First-principles data

FeNi2Pt in No. 47, (110) slab, 6.3 Å film; PBEsol; work function: 5.25 eV
NiCu3 in R-3m, (11-20) surface, 6.2 Å film; LDA; work function: 4.83 eV
theta-Al2Cu, (101) slab, 9.4 Å film; PBEsol; work function: 4.56 eV
MoRu in No. 187, (11-20) slab, 6.8 Å film; PBEsol; work function: 4.23 eV
CoGeNiSi in No. 25, (110) slab, 6.7 Å film; r2SCAN+rVV10 (remark: doubtful: the cell's symmetry or starting geometry may have kept it from a lower structure); work function: 4.83 eV
beta1-NiZn, (110) slab, 9.4 Å film; RPBE; work function: 4.32 eV
Co2Pd4Si3 in No. 38, (010) slab, 5.2 Å film; PBEsol; work function: 4.84 eV
CTa2 in No. 227, (001) slab, 8.8 Å film; LDA; work function: 4.30 eV
EuO, (110) surface slab, about 9 Å thick; PBEsol; work function: 2.37 eV
CdO in No. 225, (001) slab, 11.9 Å film; PBE (remark: doubtful); work function: 4.96 eV
rutile MoO2 in No. 136, (001) slab, 4.8 Å film; PBEsol; work function: 3.27 eV; vs experimental value: MoO2 (P21/c): work function 5.9 eV (photoemission spectroscopy)
GeNiPt in No. 59, (100) slab, 7.0 Å film; PBEsol; work function: 4.87 eV
Cd2Ni3Sn2 in No. 12, (001) slab, 9.8 Å film; PBE; work function: 4.26 eV
PtNiGeSi in Pmn21, (100) surface, 5.2 Å film; PBEsol; work function: 4.63 eV
t-Te, (0001) slab, 13.9 Å film; r2SCAN; work function: 4.63 eV; vs experimental value: Te (A8, P3121): work function 4.76 eV (photoelectric)
ClZr, S_Cl center in a sheet, 5.56% S; PBEsol (remark: doubtful); work function: 4.29 eV